First-principles data

Formula; Case; Theory; Remark; Mean number of cations bound to N; Mean bond length of N [Å]; Mean Bader charge of N [e]; Mean number of cations bound to F; Mean bond length of F [Å]; Mean Bader charge of F [e]
a free-standing (-111) film of 6 cation layers cut from monoclinic (P21/c) Hf0.5Zr0.5O2; Hf and Zr in alternate planes, bare, doped with 1 N for O and 1 F for O per 44 Å² cell, dopants in the outermost cation layer; r2SCAN+rVV10; not checked against measurements; 4; 2.120; -1.69; 2; 2.170; -0.78